DFT results

Compound & Space group & System & Functional & q_Bader(Na) [e] & μ(Na) [μ_B] & Ω_rel [Å^3] & Shortest Na-Si interatomic distance [angstrom] & Shortest Na-Ta interatomic distance [angstrom] \\
\hline
tantalum disilicide (TaSi2) & P6222, #180 & sodium substituting for tantalum & r2SCAN meta-GGA & 0.76 & 0.0 & 4.9 & 2.61 & 3.25 \\